Calculated properties

Mn3TlTe3 (No. 176); SevenNet-l3i5 (machine-learned potential); second-order elastic constant C44 11.37 GPa; ν_VRH 0.337; longitudinal sound speed in the polycrystalline material 2.454 km/s; transverse elastic wave velocity in the polycrystal 1.216 km/s; elastic-constant Debye temperature TD 141.3 K
Cd2ZnSe3 (No. 156); MACE-MPA-0 (machine-learned potential); second-order elastic constant C44 12.89 GPa; ν_VRH 0.344; longitudinal sound speed in the polycrystalline material 3.498 km/s; transverse elastic wave velocity in the polycrystal 1.706 km/s; elastic-constant Debye temperature TD 188.0 K
TeO2 (No. 96); DFT (PBEsol); second-order elastic constant C44 31.35 GPa; vs experiment: C44 26.68 GPa (tetragonal, single crystal, 298 K)
HfTa3C2P2 (No. 156); MACE-MPA-0 (machine-learned potential); second-order elastic constant C44 92.27 GPa
Ti2HfCN2 (P3m1); MACE-MPA-0 (machine-learned potential); second-order elastic constant C44 185.3 GPa
Cd7S5Se2 (No. 160); Stillinger-Weber (force field); second-order elastic constant C44 35.56 GPa
Fe2CoNi (No. 187); PET-OMat-S (machine-learned potential); second-order elastic constant C44 79.69 GPa; ν_VRH 0.290; longitudinal sound speed in the polycrystalline material 6.167 km/s; transverse elastic wave velocity in the polycrystal 3.353 km/s; elastic-constant Debye temperature TD 513.5 K
BaZrO2 (No. 160); SevenNet-0 (machine-learned potential); second-order elastic constant C44 25.67 GPa; ν_VRH 0.383; longitudinal sound speed in the polycrystalline material 4.716 km/s; transverse elastic wave velocity in the polycrystal 2.054 km/s; elastic-constant Debye temperature TD 250.2 K